Relaxed structures from a DFT study of a free-standing 2.87 nm thick (100) film of ScAl (Pm-3m); 17 atomic layers, both faces Al-terminated

They can include metastable forms, forms that only their symmetry keeps from distorting, and reference structures, such as a clean host or a free molecule. Many lattices were held, and may come from another functional.

A film (9 Al and 8 Sc atoms), relaxed in PBEsol:
17
Lattice="3.3735 0 0 0 3.3735 0 0 0 42" pbc="T T F"
Al 0 0 7.779
Sc 1.687 1.687 9.289
Al 0 0 10.976
Sc 1.687 1.687 12.666
Al 0 0 14.339
Sc 1.687 1.687 16.006
Al 0 0 17.666
Sc 1.687 1.687 19.332
Al 0 0 21
Sc 1.687 1.687 22.668
Al 0 0 24.334
Sc 1.687 1.687 25.994
Al 0 0 27.661
Sc 1.687 1.687 29.334
Al 0 0 31.024
Sc 1.687 1.687 32.711
Al 0 0 34.221

A film (9 Al and 8 Sc atoms), relaxed in r2SCAN:
17
Lattice="3.3735 0 0 0 3.3735 0 0 0 42" pbc="T T F"
Al 0 0 7.677
Sc 1.687 1.687 9.203
Al 0 0 10.908
Sc 1.687 1.687 12.615
Al 0 0 14.306
Sc 1.687 1.687 15.988
Al 0 0 17.662
Sc 1.687 1.687 19.331
Al 0 0 21
Sc 1.687 1.687 22.669
Al 0 0 24.338
Sc 1.687 1.687 26.012
Al 0 0 27.694
Sc 1.687 1.687 29.385
Al 0 0 31.092
Sc 1.687 1.687 32.797
Al 0 0 34.323
